| crystal | space group | functional | result |
|---|---|---|---|
| C32H24N2O8Rh2 | C2/m, no. 12 | r²SCAN+rVV10 | electrons per atom (filled shells, N 2p) 3.2; band centre from the valence band top (filled shells, N 2p) -5.63 eV; electrons per atom (filled shells, H 1s) 0.7; band centre from the valence band top (filled shells, H 1s) -6.68 eV; electrons per atom (filled shells, Rh 4d) 7.6; band centre from the valence band top (filled shells, Rh 4d) -1.79 eV |
| intermetallic PtAg6Au | P4/mmm, no. 123 | r2SCAN meta-GGA | electrons per atom (filled shells, Pt 5d) 9.3; band centre from the Fermi level (filled shells, Pt 5d) -2.20 eV; electrons per atom (filled shells, Ag 4d) 9.9; band centre from the Fermi level (filled shells, Ag 4d) -4.56 eV; electrons per atom (filled shells, Au 5d) 9.8; band centre from the Fermi level (filled shells, Au 5d) -4.29 eV |
| LaNiIrGe2 (lanthanum nickel iridium germanide) | P4/nmm, no. 129 | r2SCAN meta-GGA | electrons per atom (filled shells, La 5d) 2.2; band centre from the Fermi level (filled shells, La 5d) -3.01 eV; electrons per atom (filled shells, La 4f) 0.2; band centre from the Fermi level (filled shells, La 4f) -2.05 eV; electrons per atom (filled shells, Ni 3d) 8.9; band centre from the Fermi level (filled shells, Ni 3d) -2.09 eV |
| YRh5As2 (yttrium rhodium arsenide) | Immm, no. 71 | r2SCAN meta-GGA | electrons per atom (filled shells, As 4p) 3.4; band centre from the Fermi level (filled shells, As 4p) -5.08 eV |
| Ag2MnO8SrV2 | C2/c, no. 15 | r²SCAN+U | electrons per atom (filled shells, Ag 4d) 9.9; band centre from the valence band top (filled shells, Ag 4d) -2.36 eV; electrons per atom (filled shells, Mn 3d) 5.1; band centre from the valence band top (filled shells, Mn 3d) -2.52 eV; electrons per atom (filled shells, V 3d) 3.0; band centre from the valence band top (filled shells, V 3d) -4.62 eV |
| bayerite Al(OH)3 | P21/c | r²SCAN+rVV10 | electrons per atom (filled shells, Al 3p) 0.7; band centre from the valence band top (filled shells, Al 3p) -3.71 eV; electrons per atom (filled shells, O 2p) 5.1; band centre from the valence band top (filled shells, O 2p) -2.52 eV; electrons per atom (filled shells, H 1s) 0.3; band centre from the valence band top (filled shells, H 1s) -5.43 eV |
| K3Ag2PbF9 (potassium silver lead fluoride) | P-3m1, no. 164 | r2SCAN meta-GGA | electrons per atom (filled shells, K 3p) 6.0; band centre from the Fermi level (filled shells, K 3p) -13.06 eV; electrons per atom (filled shells, Ag 4d) 9.6; band centre from the Fermi level (filled shells, Ag 4d) -2.37 eV; electrons per atom (filled shells, Pb 6s) 1.4; band centre from the Fermi level (filled shells, Pb 6s) -6.32 eV |
| NaCeP4O12 | P21/c | r²SCAN+U | electrons per atom (filled shells, O 2p) 4.8; band centre from the valence band top (filled shells, O 2p) -5.35 eV |
| As3Ba8I4Rh | R-3m, no. 166 | r²SCAN+rVV10 | electrons per atom (filled shells, As 4p) 5.0; band centre from the valence band top (filled shells, As 4p) -0.33 eV; electrons per atom (filled shells, I 5p) 5.7; band centre from the valence band top (filled shells, I 5p) -3.43 eV |
| intermetallic Hf2Pd3Cu | P4mm, no. 99 | r2SCAN meta-GGA | electrons per atom (filled shells, Hf 5d) 2.9; band centre from the Fermi level (filled shells, Hf 5d) -2.70 eV; electrons per atom (filled shells, Pd 4d) 9.2; band centre from the Fermi level (filled shells, Pd 4d) -3.45 eV; electrons per atom (filled shells, Cu 3d) 9.7; band centre from the Fermi level (filled shells, Cu 3d) -3.10 eV |
| C6H10NNaO9S | P-1, no. 2 | r²SCAN+rVV10 | electrons per atom (filled shells, C 2p) 2.7; band centre from the valence band top (filled shells, C 2p) -4.72 eV; electrons per atom (filled shells, O 2p) 4.8; band centre from the valence band top (filled shells, O 2p) -3.49 eV; electrons per atom (filled shells, N 2p) 1.8; band centre from the valence band top (filled shells, N 2p) -7.77 eV |
| OSe4Sr5 | I4, no. 79 | r²SCAN+rVV10 | electrons per atom (filled shells, O 2p) 5.4; band centre from the valence band top (filled shells, O 2p) -1.30 eV; electrons per atom (filled shells, Se 4p) 5.4; band centre from the valence band top (filled shells, Se 4p) -1.18 eV |
| RbLiMnSe2 | I-4m2 | r²SCAN+rVV10 | electrons per atom (filled shells, Rb 4p) 6.0; band centre from the valence band top (filled shells, Rb 4p) -10.96 eV; electrons per atom (filled shells, Mn 3d) 5.4; band centre from the valence band top (filled shells, Mn 3d) -2.53 eV; electrons per atom (filled shells, Se 4p) 5.2; band centre from the valence band top (filled shells, Se 4p) -2.16 eV |
| BiCaGe | Cmcm, no. 63 | r²SCAN+rVV10 | electrons per atom (filled shells, Bi 6p) 3.4; band centre from the Fermi level (filled shells, Bi 6p) -2.77 eV |
| intermetallic Sc3AuGa5 | P-62m, no. 189 | r2SCAN meta-GGA | electrons per atom (filled shells, Ga 4p) 2.5; band centre from the Fermi level (filled shells, Ga 4p) -3.70 eV |
| La5Ag2Si2 (lanthanum silver silicide) | Cmce, no. 64 | r2SCAN meta-GGA | electrons per atom (filled shells, Si 3p) 2.9; band centre from the Fermi level (filled shells, Si 3p) -2.05 eV |
| As3Ba2PPd4 | P-4m2, no. 115 | r2SCAN meta-GGA | electrons per atom (filled shells, Ba 5p) 6.0; band centre from the Fermi level (filled shells, Ba 5p) -13.13 eV; electrons per atom (filled shells, Pd 4d) 9.3; band centre from the Fermi level (filled shells, Pd 4d) -3.25 eV; electrons per atom (filled shells, As 4s) 1.7; band centre from the Fermi level (filled shells, As 4s) -11.06 eV |
| O2SeTb2 | P-3m1, no. 164 | r2SCAN meta-GGA | electrons per atom (filled shells, Tb 5d) 1.4; band centre from the valence band top (filled shells, Tb 5d) -3.45 eV; electrons per atom (filled shells, O 2p) 4.9; band centre from the valence band top (filled shells, O 2p) -3.36 eV; electrons per atom (filled shells, Se 4p) 4.7; band centre from the valence band top (filled shells, Se 4p) -1.81 eV |
| intermetallic MgPd2Al2 | P4/mbm, no. 127 | r2SCAN meta-GGA | electrons per atom (filled shells, Pd 4d) 9.4; band centre from the Fermi level (filled shells, Pd 4d) -4.14 eV; electrons per atom (filled shells, Al 3p) 2.5; band centre from the Fermi level (filled shells, Al 3p) -3.94 eV |
| intermetallic W2Mo13 | P-1, no. 2 | r2SCAN meta-GGA | electrons per atom (filled shells, W 5d) 4.8; band centre from the Fermi level (filled shells, W 5d) -3.09 eV; electrons per atom (filled shells, Mo 4d) 5.2; band centre from the Fermi level (filled shells, Mo 4d) -3.01 eV |
| Tl2HfI6 | R-3 | r²SCAN+rVV10 | electrons per atom (filled shells, Tl 6s) 2.0; band centre from the valence band top (filled shells, Tl 6s) -4.07 eV; electrons per atom (filled shells, Tl 6p) 0.9; electrons per atom (filled shells, Hf 5d) 2.6; electrons per atom (filled shells, I 5p) 5.2; band centre from the valence band top (filled shells, I 5p) -1.63 eV |
| NpCo2B6 (neptunium cobalt boride) | Immm, no. 71 | r2SCAN meta-GGA | electrons per atom (filled shells, B 2p) 2.5; band centre from the Fermi level (filled shells, B 2p) -5.48 eV |
| K2U2PuSe6 (potassium uranium plutonium selenide) | C2/m, no. 12 | r²SCAN+rVV10 | electrons per atom (filled shells, Pu 5f) 5.3; band centre from the valence band top (filled shells, Pu 5f) -1.17 eV; electrons per atom (filled shells, Se 4p) 4.6; band centre from the valence band top (filled shells, Se 4p) -2.96 eV |
| Sr3MgAl8 | R3m | r2SCAN meta-GGA | electrons per atom (filled shells, Al 3p) 2.5; band centre from the Fermi level (filled shells, Al 3p) -2.75 eV |
| C12H10N2NiO4 | C2/c | r²SCAN+rVV10 | electrons per atom (filled shells, C 2p) 2.7; band centre from the valence band top (filled shells, C 2p) -5.93 eV; electrons per atom (filled shells, O 2p) 4.7; band centre from the valence band top (filled shells, O 2p) -4.36 eV |
| palmierite-type Ba3O8V2 | - | r2SCAN meta-GGA | electrons per atom (filled shells, Ba 5p) 5.9; band centre from the valence band top (filled shells, Ba 5p) -10.06 eV; electrons per atom (filled shells, V 3d) 3.0; band centre from the valence band top (filled shells, V 3d) -2.58 eV; electrons per atom (filled shells, O 2p) 5.0; band centre from the valence band top (filled shells, O 2p) -1.55 eV |
| AsCu2Ge2P3 | C2, no. 5 | r2SCAN meta-GGA | electrons per atom (filled shells, Cu 3d) 9.6; band centre from the Fermi level (filled shells, Cu 3d) -3.21 eV; electrons per atom (filled shells, Ge 4s) 1.3; band centre from the Fermi level (filled shells, Ge 4s) -9.55 eV; electrons per atom (filled shells, Ge 4p) 2.4; electrons per atom (filled shells, As 4s) 1.7 |
| Ta6C5 (tantalum carbide) | C2/m, no. 12 | r2SCAN meta-GGA | electrons per atom (filled shells, Ta 5d) 3.8; electrons per atom (filled shells, C 2p) 3.3; band centre from the Fermi level (filled shells, C 2p) -5.29 eV |
| intermetallic MgFeAl9 | P63/mmc, no. 194 | r2SCAN meta-GGA | electrons per atom (filled shells, Fe 3d) 7.2; band centre from the Fermi level (filled shells, Fe 3d) -1.62 eV; electrons per atom (filled shells, Al 3p) 2.2; band centre from the Fermi level (filled shells, Al 3p) -3.71 eV |
| intermetallic Zr6InGa | P4/mmm, no. 123 | r2SCAN meta-GGA | electrons per atom (filled shells, Zr 4d) 3.1; band centre from the Fermi level (filled shells, Zr 4d) -1.47 eV; electrons per atom (filled shells, In 5s) 1.1; band centre from the Fermi level (filled shells, In 5s) -6.32 eV; electrons per atom (filled shells, In 5p) 2.5; band centre from the Fermi level (filled shells, In 5p) -2.34 eV |
| Sr2PbNiO5 (strontium lead nickel oxide) | Cmc21, no. 36 | r²SCAN+U | electrons per atom (filled shells, Pb 6s) 1.0; band centre from the valence band top (filled shells, Pb 6s) -7.60 eV; electrons per atom (filled shells, Pb 6p) 0.9; band centre from the valence band top (filled shells, Pb 6p) -3.94 eV; electrons per atom (filled shells, Ni 3d) 8.2; band centre from the valence band top (filled shells, Ni 3d) -3.25 eV |
| Ce3ReN6 (cerium rhenium nitride) | Cmc21, no. 36 | r2SCAN meta-GGA | electrons per atom (filled shells, Ce 5d) 1.5; band centre from the Fermi level (filled shells, Ce 5d) -3.77 eV; electrons per atom (filled shells, Ce 4f) 1.0; band centre from the Fermi level (filled shells, Ce 4f) -1.71 eV; electrons per atom (filled shells, Re 5d) 4.2; band centre from the Fermi level (filled shells, Re 5d) -6.02 eV |